According to GFN1-xTB (tight binding), Ga2AsP (space group P21/m) has a volume of 24.4 Å³/atom.
According to GGA-PBEsol, trimagnesium diphosphide (space group P-3m1) has a computed band gap of 1.11 eV. Measurements on Mg3P2 (Ia-3) find a band gap of 1.6 eV (approximate value).
At the HSE level, HfSi2O6 (space group C2) shows a computed band gap of 6.72 eV.
At the SevenNet-0 (machine-learned potential) level, LaCaBi (space group I4/mmm) shows an elastic constant C44 of 12.59 GPa, a Poisson's ratio (Hill average) of 0.330, a longitudinal speed of sound in a polycrystal of 2.780 km/s, a transverse speed of sound in a polycrystal of 1.402 km/s and an elastic Debye temperature of 145.0 K.